DFT results

Crystal	Method	Remark	Result
amorphous Ge23Se58Te19	r2SCAN with HSE06's shift	a learned potential made the glass; this method failed a lab check: Tauc gap, between like materials	calculated Tauc gap energy E$_{T}$ 1.273 eV
glassy silicon aluminum magnesium oxide (Al/(Si+Al+Mg) = 0.2, Mg/(Si+Al+Mg) = 0.09)	r2SCAN with HSE06's shift	a learned potential made the glass	calculated Tauc gap energy E$_{T}$ 6.761 eV; refractive index at 633 nm 1.497
glassy SiAsSe (atomic ratio Si:As:Se = 40:20:40)	r2SCAN with HSE06's shift	a learned potential made the glass; this method failed a lab check: Tauc gap, between like materials	calculated Tauc gap energy E$_{T}$ 1.889 eV
glassy hafnium aluminum oxide (Al/(Hf+Al) = 0.36)	r2SCAN with HSE06's shift	a learned potential made the glass	calculated Tauc gap energy E$_{T}$ 5.596 eV; refractive index at 633 nm 1.970
glassy Ge–Sb–Se (31 at.% Ge, 31 at.% Sb and 38 at.% Se)	r2SCAN with HSE06's shift	a learned potential made the glass; this method failed a lab check: Tauc gap, between like materials	calculated Tauc gap energy E$_{T}$ 0.603 eV
glassy Si–Sb–Te–Se (25 at.% Si, 33 at.% Sb, 31 at.% Te and 11 at.% Se)	r2SCAN with HSE06's shift	a learned potential made the glass; this method failed a lab check: Tauc gap, between like materials	calculated Tauc gap energy E$_{T}$ 0.753 eV
glassy P–Te (11 at.% P and 89 at.% Te)	r2SCAN with HSE06's shift	a learned potential made the glass; this method failed a lab check: Tauc gap, between like materials	calculated Tauc gap energy E$_{T}$ 0.462 eV
glassy yttrium hafnium silicon lanthanum oxide (Hf/(Y+Hf+Si+La) = 0.21, Si/(Y+Hf+Si+La) = 0.2, La/(Y+Hf+Si+La) = 0.14)	r2SCAN with HSE06's shift	a learned potential made the glass	calculated Tauc gap energy E$_{T}$ 5.728 eV; refractive index at 633 nm 1.924